crystal; symmetry; case; functional; remark; result
sodium iron arsenide(100) surface; P4/nmm; d_slab = 9.7 Å; PBEsol; doubtful; "average distance from each atom to its closest neighbor 2.499 Å; film thickness measured between the outermost atomic centers 8.612 Å; minimum interatomic distance 2.253 Å"
NbTaAsP(100) surface; Imm2; d_slab = 10.1 Å; PBE; -; "average distance from each atom to its closest neighbor 2.509 Å; film thickness measured between the outermost atomic centers 8.805 Å; minimum interatomic distance 2.379 Å"
MnP-type nickel germanide(010) surface; -; d_slab = 5.2 Å; PBEsol; -; "average distance from each atom to its closest neighbor 2.311 Å; film thickness measured between the outermost atomic centers 3.361 Å; minimum interatomic distance 2.308 Å"
bismuth; -; (11-20)-cut slab, approx. thickness 12 Å, Sn instead of the outermost Bi; PBE; -; "average distance from each atom to its closest neighbor 3.039 Å; z_max − z_min of the atomic positions 8.764 Å; nearest-neighbour distance from a substitution site to the rest of the slab 3.025 Å"
Sn2CuZr(100) surface; P4/nmm; d_slab = 6.2 Å; PBEsol; -; "average distance from each atom to its closest neighbor 2.779 Å; film thickness measured between the outermost atomic centers 4.392 Å; minimum interatomic distance 2.586 Å"
PtCo2Si6(10-10) surface; P-3m1; d_slab = 9.9 Å; PBEsol; -; "average distance from each atom to its closest neighbor 2.284 Å; film thickness measured between the outermost atomic centers 8.712 Å; minimum interatomic distance 2.221 Å"
TaSi2C3(11-20) surface; P3m1; d_slab = 6.3 Å; PBEsol; -; "average distance from each atom to its closest neighbor 1.857 Å; film thickness measured between the outermost atomic centers 4.883 Å; minimum interatomic distance 1.783 Å"
mitrofanovite Pt3Te4; R-3m; (10-11) surface, 10.4 Å film; PBE; -; "average distance from each atom to its closest neighbor 2.630 Å; film thickness measured between the outermost atomic centers 9.670 Å; minimum interatomic distance 2.599 Å"
ilmenite-type ZnSnO3; R-3; (10-11) surface, 8.9 Å film; PBE; -; "average distance from each atom to its closest neighbor 2.004 Å; film thickness measured between the outermost atomic centers 8.746 Å; minimum interatomic distance 1.922 Å"
sodium bismuth fluoride(11-20) surface; R-3m; d_slab = 8.0 Å; r²SCAN; -; "average distance from each atom to its closest neighbor 2.235 Å; film thickness measured between the outermost atomic centers 6.225 Å; minimum interatomic distance 2.193 Å"
Ga2Ge2O7(001) surface; C2/c; d_slab = 4.6 Å; PBE; -; "average distance from each atom to its closest neighbor 1.773 Å; film thickness measured between the outermost atomic centers 3.466 Å; minimum interatomic distance 1.760 Å"
CoSc3C4(100) surface; Immm; d_slab = 5.1 Å; PBEsol; -; "average distance from each atom to its closest neighbor 1.815 Å; film thickness measured between the outermost atomic centers 3.332 Å; minimum interatomic distance 1.353 Å"
Sb4SeTe5; C2/m; 2D sheet, 2-layer stack; r2SCAN+D3(BJ); -; "average distance from each atom to its closest neighbor 2.995 Å; z_max − z_min of the atomic positions 17.68 Å; average layer spacing d_avg 10.31 Å"
zirconia(100) surface; Pca21; d_slab = 13.3 Å; PBE; -; "average distance from each atom to its closest neighbor 2.030 Å; film thickness measured between the outermost atomic centers 12.83 Å; minimum interatomic distance 1.994 Å"
GaAl2N2As; I-4m2; (100) surface, 10.1 Å film; LDA; -; "average distance from each atom to its closest neighbor 1.970 Å; film thickness measured between the outermost atomic centers 9.472 Å; minimum interatomic distance 1.826 Å"
NiAl; -; (110) film, about 12 Å thick, with Pt for the outermost Al; PBEsol; -; "average distance from each atom to its closest neighbor 2.430 Å; z_max − z_min of the atomic positions 10.26 Å; nearest-neighbour distance from a substitution site to the rest of the slab 2.482 Å"
lithium cobalt phosphate(100) surface; I-4; d_slab = 11.9 Å; PBEsol; -; "average distance from each atom to its closest neighbor 1.651 Å; film thickness measured between the outermost atomic centers 11.22 Å; minimum interatomic distance 1.534 Å"
ZrHfCN(110) surface; P4/mmm; d_slab = 4.6 Å; PBE; -; "average distance from each atom to its closest neighbor 2.228 Å; film thickness measured between the outermost atomic centers 2.424 Å; minimum interatomic distance 2.159 Å"
gallium selenide(11-20) surface; P63/mmc; d_slab = 7.7 Å; PBE; -; "average distance from each atom to its closest neighbor 2.595 Å; film thickness measured between the outermost atomic centers 7.055 Å; minimum interatomic distance 2.468 Å"
C54 TiSi2; Fddd; (010) surface, 4.1 Å film; PBE; -; "average distance from each atom to its closest neighbor 2.483 Å; film thickness measured between the outermost atomic centers 3.080 Å; minimum interatomic distance 2.456 Å"
CdSe; -; (10-10) film, about 15 Å thick, with S for the outermost Se; PBEsol; -; "average distance from each atom to its closest neighbor 2.559 Å; z_max − z_min of the atomic positions 12.55 Å; nearest-neighbour distance from a substitution site to the rest of the slab 2.413 Å"
ReSb4(010) surface; P-1; d_slab = 12.9 Å; PBEsol; -; "average distance from each atom to its closest neighbor 2.623 Å; film thickness measured between the outermost atomic centers 10.96 Å; minimum interatomic distance 2.541 Å"
Al3Ga2P4As(010) surface; Cm; d_slab = 5.8 Å; PBEsol; -; "average distance from each atom to its closest neighbor 2.351 Å; film thickness measured between the outermost atomic centers 4.487 Å; minimum interatomic distance 2.319 Å"
Sn2Au(111) surface; Fm-3m; d_slab = 15.4 Å; PBEsol; -; "average distance from each atom to its closest neighbor 2.866 Å; film thickness measured between the outermost atomic centers 13.33 Å; minimum interatomic distance 2.844 Å"
L11 PdPt(11-20) surface; R-3m; d_slab = 8.2 Å; PBEsol; -; "average distance from each atom to its closest neighbor 2.663 Å; film thickness measured between the outermost atomic centers 6.828 Å; minimum interatomic distance 2.625 Å"
Al2InP3(11-20) surface; P3m1; d_slab = 4.0 Å; PBEsol; -; "average distance from each atom to its closest neighbor 2.332 Å; film thickness measured between the outermost atomic centers 2.683 Å; minimum interatomic distance 2.294 Å"
FeB-type TiSi; Pnma; (001) surface, 5.0 Å film; PBEsol; -; "average distance from each atom to its closest neighbor 2.459 Å; film thickness measured between the outermost atomic centers 4.319 Å; minimum interatomic distance 2.377 Å"
Al2Mg; -; (11-20)-cut slab, ~7 Å slab cut parallel to {110} of the cubic parent structure, with In occupying the outermost Al sites; LDA; -; "average distance from each atom to its closest neighbor 2.878 Å; z_max − z_min of the atomic positions 6.212 Å; nearest-neighbour distance from a substitution site to the rest of the slab 2.913 Å"
silicon carbide(010) surface; Cm; d_slab = 5.6 Å; PBE; -; "average distance from each atom to its closest neighbor 1.688 Å; film thickness measured between the outermost atomic centers 4.657 Å; minimum interatomic distance 1.412 Å"
Ga2TeSe; P-3m1; sheet, 2 layers; PBE+D3(BJ); -; "average distance from each atom to its closest neighbor 2.514 Å; z_max − z_min of the atomic positions 13.15 Å; average layer spacing d_avg 8.368 Å"
WSSe; Cm; 2D sheet, 2-layer stack; PBE+D3(BJ); -; "average distance from each atom to its closest neighbor 2.451 Å; z_max − z_min of the atomic positions 9.570 Å; average layer spacing d_avg 6.205 Å"
PdNiSi2; Pmc21; (010) surface, 5.8 Å film; PBEsol; -; "average distance from each atom to its closest neighbor 2.326 Å; film thickness measured between the outermost atomic centers 4.707 Å; minimum interatomic distance 2.292 Å"